Formula & Space group & Method & Reflectance at 589 nm [%] & Refractive index at 589 nm & Extinction coefficient at 589 nm & Refractive index at 193 nm & Extinction coefficient at 193 nm \\
\hline
nickel magnesium arsenide Ni₅MgAs & P4/mmm & GGA-PBEsol & 62.20 & 2.366 & 3.702 & 1.301 & 1.879 \\